r2SCAN meta-GGA run on ordered Mg0.25Zn0.75Se (P-43m, no. 215), point defect Mo_i, an ordered alloy (remark: this charge state isn't settled) finished: Bader charge on Mo for defect charge state q = 0 = 0.37 e
r2SCAN meta-GGA run on SiC (F-43m, no. 216), under a constant hydrostatic pressure of 4 GPa finished: lattice parameter along the a axis = 4.330 Å; vs expt.: SiC (fcc, F-43m) at ambient pressure: a = 4.35 Å
RPBE//rev-vdW-DF2 run on Al(N(CH3)2)2Cp adsorbed on Al/Ru-terminated RuAl(110) (remark: the same calculation in rev-vdW-DF2 missed its lab check; an adsorbate's ring lies on the surface, and has nearly left its metal) finished: energy of formation from gaseous Al(N(CH3)2)2Cp = -1.45 eV, formation energy referenced to solid Al and gas-phase CH4, NH3 and H2 = 9.52 eV
r²SCAN with semicore states run on In-Ga-Zn oxide (amorphous, 1:2:1 metal atomic ratio), Ga atom (bonded to 4 O at 1.81 to 1.90 Å), defect-free, quenched sample 5 (remark: such values missed their lab check; a learned potential made the glass) finished: ⁷¹Ga quadrupolar coupling constant C_Q = 26.7 MHz
HISS run on MgO, point defect V_O, net spin 0 μB at charge +2 and 1 μB at charge +1 finished: total mass-weighted distortion ΔQ (+2/+1) = 1.45 amu^½ Å, ΔR_max between charge states +2 and +1 = 0.10 Å
ωB97M-V/SMD//B3LYP-D4 run on the aqueous cleavage of the Ti-O bond of Ti(OH)3-OTi(OH)3 (a cluster model of TiO2) by F⁻, 4 further explicit waters, etchant at 1 mol/L, a path on which the metal first binds the new group (remark: this method missed its lab check; the metal has fewer neighbors than in many solids, so may react far more easily than its film; the metal may hold too few waters; ωB97M-V's barriers on metals are below measured ones; forms with a further bridge, which can be much lower, were left out) finished: Gibbs free energy barrier at 25 °C (largest rise from the reactants or any preceding minimum) = 37.3 kJ mol⁻¹, log10 of the per-bond transition state theory rate in s⁻¹ at 25 °C in 1 M etchant = 6.3
optB88-vdW//rev-vdW-DF2 run on surface reaction NH2NH_ads → NH2_ads + NH_ads over Ni(111) (remark: not checked against measurements) finished: ΔE_rxn (species adsorbed separately) = -1.31 eV
r²SCAN-D4 on a saddle from the learned potential OrbMol-v2 run on gas-phase reaction RuH2(O)F2 + H2 → RuH3(O)F + HF (remark: not checked against measurements; DFT didn't confirm this saddle; a species has a lower, rearranged form) finished: relative electronic energy ΔE of the singlet TS (separated reactants as zero) = 97.6 kJ mol⁻¹
r²SCAN+rVV10//rev-vdW-DF2 run on reaction CH3CH(CH2)CH3* → CH3C(CH2)CH3* + H* on Al-terminated θ-CuAl2(001) precovered with 2.7 (Cp) per nm², 1.83 nm² cell (remark: the same calculation in rev-vdW-DF2 missed its lab check on clean surfaces' barriers; the layer rearranges into a higher form than its reference, and a lower one may exist; it binds differently on the clean surface; the clean surface's cell may differ in width) finished: ΔΔE_TS (covered − clean, each vs. gas phase) = 1.20 eV
HSE06 on r²SCAN geometries run on amorphous indium-zinc oxide (2:1 In:Zn), O atom (bonded to 2 In and 2 Zn; 2.61 Å from the defect) at interstitial H (charge -1; as H on metal; nearest metals In at 1.8 Å, In at 2.1 Å, In at 2.4 Å, Zn at 3.0 Å and Zn at 3.1 Å) (remark: such values missed their lab check; a learned potential made the glass; usually not the lowest form at this charge) finished: ¹⁷O quadrupolar coupling constant C_Q = 2.79 MHz
PBEsol on r²SCAN geometries run on ZnO(10-10) (wurtzite), bare then modified, O ⟶ 2 Cl at 1.5 nm⁻², recoil ejection of ZnCl from the surface, kick along the outward normal to the group ZnCl as a whole with ligands that it shared with its neighbours, which has 2 Zn-O, 1 Zn-Cl and 2 Cl-Zn bonds to the surface and whose Zn lies 2.85 Å below the highest atom, 1.34 nm² cell at 0 K (remark: not checked against measurements) finished: E_removal (neutral ZnCl to infinite separation, unrelaxed) = 6.84 eV
HSE06 hybrid DFT run on θ-Al2O3 (C2/m), N on O's site next to a vacancy of Al, charge -3, spin 1/2, on the Al site with 4 O at a mean 1.77 Å and the O site with 3 Al at a mean 1.83 Å, about Cs symmetry, nucleus: N with 2 Al at 1.92 Å, part of the defect and with the most spin finished: ¹⁴N isotropic hyperfine coupling constant = 34.5 MHz, axial part b of the ¹⁴N hyperfine interaction (A∥ = a_iso + 2b) = 40.2 MHz, ¹⁴N nuclear quadrupole coupling constant = 5.17 MHz, EFG asymmetry parameter η = 0.19, site spin magnetisation (Voronoi-cell integration) = 0.899 electrons, l = 0 projected spin population in the atom's PAW sphere = 0.024 electrons
PW6B95-D3(BJ)//ωB97X-D3(BJ) run on Ir(acac)(cod) + SiH2Cl2 → Ir(SiH2Cl)(acac)(cod)Cl (gas phase, oxidative addition), acac: acetylacetonate, cod: 1,5-cyclooctadiene (remark: the same calculation in ωB97M-V missed its lab check on transition metals' reaction enthalpies) finished: reaction enthalpy ΔH_r (298 K) = -22.0 kJ mol⁻¹
PBEsol on r²SCAN+rVV10 geometries run on N impurity replacing O at the 180° DW on (010) in the polar o-phase (Pca2_1) of Hf0.5Zr0.5O2, with the tetragonal pattern kept and the polar layers in register, cations ordered in planes that alternate along c, at -1% biaxial strain across the polar axis, charge -1, defect at (0.25, 0.75, 0.25) of the non-polar parent's cell, 3-fold O site, one defect per 53 Å² of wall, wall moving with oxygen staying in its cation tetrahedron (remark: not checked against measurements) finished: barrier to domain-wall motion in the defect-free reference, same wall area = 0.080 eV
r2SCAN meta-GGA run on In-Ga-Zn oxide (amorphous, 4:1:1 metal atomic ratio), In atom (with a share of the trapped electrons; neighbours O at 2.08, 2.15 and 2.16 Å; nearest metal Zn at 2.74 Å; 1.78 Å from the defect) at an O vacancy with one H 4.2 Å away (charge -1; as H on metal; the missing O was bonded to 1 In and 2 Ga; the metals nearest to the vacant site are Zn at 1.7 Å, In at 1.8 Å, In at 2.3 Å, In at 2.4 Å and Ga at 3.5 Å) (remark: such values missed their lab check, which had only other elements; a learned potential made the glass; metals trap two of the electrons, and in HSE06 such forms are almost never as stable as charge +1) finished: indium-115 quadrupolar coupling C_Q = -302 MHz, EFG asymmetry parameter η = 0.53
DD-r²SCAN + one-dimensional multiphonon theory with HSE06 coupling run on GaN, (In_Ga + N_i) complex, net spin 1 μB at charge +2 and 2 μB at charge +1 (remark: the pair isn't bound at some charges; depends on where the coupling is taken; such values missed their lab check badly, and real capture can be far faster) finished: direct multiphonon hole capture cross-section at 300 K, charge state +1 = 3.4e-17 cm²
LAK on r²SCAN geometries run on amorphous In-Ga oxide (In:Ga = 2:1), O atom (bonded to 3 In and 1 Ga at 1.90 to 2.30 Å), defect-free, quenched sample 5 (remark: such values missed their lab check; a learned potential made the glass) finished: ¹⁷O quadrupolar coupling constant C_Q = 3.14 MHz
HISS + transition-state theory with r²SCAN prefactors run on oxygen vacancy (V_O) in amorphous indium gallium zinc oxide with In:Ga:Zn = 3:1:1, 168-atom sample no. 4 (remark: a learned potential made the glass; not checked against measurements) finished: activation energy of the defect diffusion coefficient, charge +2, 100–400 °C = 1.48 eV, log10 of the diffusion prefactor in cm²/s (charge +2, 100 to 400 °C) = 0.2
RPBE on rescaled r²SCAN geometries run on Mo (Im-3m), Ta-H pair (Ta on Mo's site and interstitial H), 108-site supercell (remark: not checked against measurements) finished: E_b of the most stable configuration found (E_b > 0 for attraction) = 0.044 eV
harmonic transition-state theory on rev-vdW-DF2 run on reaction Zr(N(CH3)2)3(Cp)* → Zr(cyclo[CCHCHCHCH])(N(CH3)2)3* + H* on Si-terminated ZrSi2(021) (axes c < a < b) (remark: this method missed its lab check on barriers) finished: log10 k_fwd (s⁻¹) at 200 °C = 6.6, log10 k_fwd (s⁻¹) at 300 °C = 7.4, log10 k_fwd (s⁻¹) at 400 °C = 7.9, log10 of the reverse rate coefficient in s⁻¹ per surface site at 300 °C, for unit coverages of the reacting species = -1.1, log10 of the reaction probability per incident gas molecule at 300 °C = -2.1
r²SCAN+rVV10 run on LaF3(0001) slab, ligand transfer F* + B(OCH3)3 → OCH3* + BF(OCH3)2, which hands OCH3 to a top La atom (originally bonded to 9 F), 1.33 nm² cell (remark: this method missed its lab check on barriers; a higher saddle may lie on the way; a lower path may exist; other bonds change too; the saddle covers only a later part of the step) finished: E_a,overall (largest rise from any state to a later one, incl. desorption) = 1.64 eV
rev-vdW-DF2 run on a 6-atom Ni cluster on hydroxylated monoclinic HfO2(-111), with 2.3 terminal OH and 2.3 bridging OH per nm², unreacted with the surface (remark: the same calculation in r2SCAN+rVV10 missed its lab check; the program warned about an electronic state) finished: E_upright/heaped − E_flat = -0.95 eV
RPBE at r²SCAN's lattice run on HfSiO4 (I41/amd), B on Si's site next to La on Hf's site, charge 0, Cs symmetry, local vibrational mode: the highest of 3 (remark: its lab check passed, but had no case like this) finished: harmonic frequency ω = 1217 1/cm
DD-r²SCAN run on monoclinic ZrO2 (P21/c), Bi on Zr's site, net spin 1 μB at charge 0 and 0 μB at charge -1 (remark: one charge is never the lowest (negative U); the host also self-traps holes; such values missed their lab check) finished: emission linewidth at 0 K for hole capture by the -1 charge state = 0.54 eV
rev-vdW-DF2//r²SCAN+rVV10 run on atomic N adsorbed on Ge(100)-(2×1), with one SH and one H on each dimer, and every SH on the same side of the row, coverage 0.78 per nm², reacted: NH2 (with H2 from the surface, on Ge) (remark: not checked against measurements; other products may be lower) finished: ΔE_ads, reactive, from the gas phase (exothermic < 0) = -4.95 eV
r2SCAN meta-GGA run on a C dangling bond (backed by three Si) with added F near the interface of SiO2 on 4H-SiC(11-20), 0.9 Å into the 4H-SiC from interface 2 (remark: one site in one model; the site was built around H, so may be tight; a lower structure may be missing; the passivant doesn't stay bonded at the defect; the defect moves or rebonds away from this site; its depth differs with its charge; not checked against measurements) finished: binding energy of F (positive for bound) referenced to the F interstitial 5.7 Å deep in 4H-SiC, E_F at midgap of 4H-SiC = 3.32 eV
r²SCAN-D4/SMD//B3LYP-D4 run on oxidation by aqueous ClO⁻ of the Si-Si bond at a (100)-like SiH(OH)-Si edge site of the H-terminated Si10 cage model of silicon, 3 further explicit waters, etchant at 1 mol/L, an alternative to the lowest path found, multistep oxidation (remark: this method missed its lab check; only the oxidant's O transfer was searched, and its Cl transfer may be much faster) finished: Gibbs free energy barrier at 25 °C (largest rise from the reactants or any preceding minimum) = 37.4 kJ mol⁻¹
RPBE run on diffusion of the pair of substitutional Cl and a vacancy on Co sites in bulk fluorite CoSi2 (remark: not checked against measurements; a path might leave an antisite behind) finished: migration activation energy = 2.36 eV
transition-state theory on RPBE with r²SCAN+rVV10's prefactor run on isolated S adatom on Ir(100) (remark: the same calculation in r2SCAN+rVV10 missed its lab check on barriers) finished: hopping rate per path in the easiest direction at 25 °C = 0.082 s⁻¹, hopping rate per path in the easiest direction at 100 °C = 45 s⁻¹, hopping rate per path in the easiest direction at 250 °C = 61000 s⁻¹, hopping rate per path in the easiest direction at 400 °C = 3.3e+06 s⁻¹
r2SCAN meta-GGA run on Al vacancy near the pseudomorphic Al0.5Ga0.5N/GaN(0001) interface, 3.5 Å into the Al0.5Ga0.5N from interface 2, the N face, (000-1), of GaN against Al0.5Ga0.5N, at a site bonded to 4 N (remark: one site in one model; a broken-symmetry spin state; the same calculation in HSE06 missed its lab check) finished: Hubbard U of the defect level, U_eff, with q = 0 as the middle charge state = 0.91 eV
ωB97X-D3(BJ) run on intermediate complex in the ligand exchange Rh(CH3)2Cl + Al(CH3)3 → Rh(CH3)3 + Al(CH3)2Cl in the gas phase, singlet, with both the old and the new bonds finished: Rh-Cl bond length (bond that breaks during the reaction) = 2.60 Å, Rh-Cl Mayer bond order (bond broken by the reaction) = 0.35, Al-C bond length (bond that breaks during the reaction) = 2.31 Å, Al-C Mayer bond order (bond broken by the reaction) = 0.30, Rh–C distance (bond formed in the reaction) = 2.05 Å, Rh-C Mayer bond order (bond formed by the reaction) = 0.89
rev-vdW-DF2 run on adsorbate layer of CH2CHCH2 on Ni2Al3(10-11) with Al termination, 1.21 nm² cell (remark: not checked against measurements) finished: average formation energy per adsorbate with respect to CH4 and H2 gases, 0.8 adsorbates/nm² = 1.60 eV, average formation energy per adsorbate with respect to CH4 and H2 gases, 1.7 adsorbates/nm² = 1.71 eV, average formation energy per adsorbate with respect to CH4 and H2 gases, 2.5 adsorbates/nm² = 1.79 eV, average formation energy per adsorbate with respect to CH4 and H2 gases, 3.3 adsorbates/nm² = 1.99 eV, average formation energy per adsorbate with respect to CH4 and H2 gases, 4.1 adsorbates/nm² = 2.20 eV, average formation energy per adsorbate with respect to CH4 and H2 gases, 5.0 adsorbates/nm² = 2.38 eV